Simulation summary

Task: estimate the DFT-PBEsol result for NaCa3RuO6 [R-3c] (remark: not the ground state).
Answer: max. atomic spin moment m<sub>s</sub> 1.609 μ_B